Simulation summary

| Crystal | Symmetry | Functional | Result |
|---|---|---|---|
| TlBi3O4I2 | Amm2 | a fit to the RPA's screening (on r²SCAN's bands) | range-separation parameter 1.23 Å⁻¹ |
| RaBaCu4As4 | P4/nmm | r2SCAN | average volume per atom 21.4 Å3/atom |